First-principles data

Calculations on hydrogen loss from adsorbed CH<sub>3</sub>CH<sub>2</sub>I (CH<sub>3</sub>CH<sub>2</sub>I* → CH<sub>2</sub>CH<sub>2</sub>I* + H*) on the Ru(0001) slab carrying 1.9 preadsorbed C5H4Me groups per nm² (A = 1.59 nm²) with harmonic transition-state theory on optB88-vdW//rev-vdW-DF2 (remark: the same calculation in rev-vdW-DF2 missed its lab check on clean surfaces' barriers; the saddle is mainly another motion than the bond's breaking; further bonds break past the saddle) yield a log10 of the forward rate constant in s⁻¹ at 200 °C of 12.3, a log10 of the forward rate constant in s⁻¹ at 300 °C of 12.3 and a log10 of the forward rate constant in s⁻¹ at 400 °C of 12.4.
With r2SCAN on HSE06 geometries, we obtain for Mg on C's site next to O on C's site in C (space group Fd-3m) (charge +2, spin 1, about C3v symmetry, nucleus: C with 4 C at 1.52 to 1.55 Å, 2.32 Å from the atom with the most spin, mean of 3 alike) (remark: in a test radical the isotropic part was over 25% off the all-electron value) an isotropic ¹³C hyperfine coupling constant of 13.2 MHz and a b(¹³C) (where A∥ = a + 2b) of 2.69 MHz.
Calculations on the band of the rock of CH3 bonded to Ga (2 modes per cell) at the reacting site after the step AlMe2* → AlMe* + Me* (earlier: AlMe3 monomer dissociates at its bond to Me) on uncovered amorphous InGaZnO<sub>4</sub> (simulation cell of 1.2 nm²) with r2SCAN+rVV10 (remark: not checked against measurements; one small patch, and a learned potential made the glass; the product may have lower forms) yield an out-of-plane IR intensity per cell of 3.5 km/mol.
With non-spin-polarized r2SCAN+rVV10//rev-vdW-DF2, we obtain for the reaction Al(CH3CH(CH2)CH3)* → Al* + CH3CH(CH2)CH3* on RuAl(110) (remark: the same calculation in rev-vdW-DF2 missed its lab check; these minima needn't be the lowest) an E<sub>TS</sub> − E<sub>min</sub>, with min the local minimum just before the transition state of 0.571 eV and a reverse activation energy relative to the adjacent product-side local minimum of 0.373 eV.
Calculations on the reaction Ir(C2H4)2(Cp)* + O* → Ir(cyclo[CCHCHCHCH])(C2H4)2* + OH* on Ir(111) precovered with 5.0 O per nm² (A = 1.61 nm²) with rev-vdW-DF2 (remark: this method missed its lab check on clean surfaces' barriers; a lower path, on which other bonds change too, may exist) yield a ΔE‡ from the separately adsorbed reactants of 0.59 eV.
Calculations on an O atom (bonded to 2 In and 1 Ga; 3.80 Å from the defect) at interstitial H (charge -1; as a hydroxyl; nearest metals Zn at 2.4 Å, Ga at 2.5 Å, Ga at 2.5 Å, Ga at 2.6 Å and Zn at 3.3 Å) in amorphous mixed oxide of indium, gallium and zinc in the atomic proportions 2:1:3 with r2SCAN (remark: such values missed their lab check; a learned potential made the glass; metals trap two of the electrons, and in HSE06 such forms are almost never as stable as charge +1; includes a lasting rearrangement of the glass) yield a ¹⁷O quadrupolar coupling constant C_Q of 5.10 MHz and an EFG asymmetry parameter η of 0.30.
With RPBE on rescaled r2SCAN geometries, we obtain for cleavage along a (001) plane decorated with H interstitials in MoSi<sub>2</sub> (space group I4/mmm) (C11b structure with 2.44 H atoms per nm² (equivalently 1 per 4 2D primitive cells), neutral cell, separation between planes 1.33 Å apart, both cleavage faces terminated by Si) (remark: not checked against measurements) a rigid ΔW<sub>sep</sub> per H atom (doped minus pure crystal) of -0.46 eV, a maximum traction under rigid separation (estimated at the r2SCAN peak-traction opening) of 31.7 GPa and a relative change in peak traction compared with the pure crystal, estimated at the r2SCAN peak opening of -1.5 %.
Calculations on the wet-etch step in which HCl in water breaks the Ge-O bond of the SiGe cluster model GeH(SiH<sub>3</sub>)<sub>2</sub>-OH (direct mechanism without adduct formation, not the lowest-energy route found, 3 extra explicit waters, 1 mol L⁻¹ pre-associated etchant) with ωB97M-V/C-PCM//B3LYP-D4 (remark: this method missed its lab check) yield a largest free energy barrier at 25 °C measured from the reactants or any preceding minimum of 27.6 kJ/mol.